Computed values

[rev-vdW-DF2] a-SiO2 surface at a coverage of 4.1 OH/nm², band of the Hf-O stretch of OH bonded to Hf (mixed with the motion of the slab's own bonds; the higher in wavenumber of 2 such; one mode per cell) at the reacting site before the step O-H* + O-Hf(OH)3* → (O)2Hf(OH)2* + H2O (earlier: HfCl4 binds at O-H and loses Cl as HCl, then H2O replaces the grafted group's Cl with OH, releasing HCl (three times)), cell covering 1.5 square nanometres (remark: one small patch, and a learned potential made the glass): average bond length for the stretching mode = 1.927 Å